Calculated properties

rubidium indium bromide (RbInBr₃) (#147) | r2SCAN+rVV10 | mean atomic volume 35.5 Å3/atom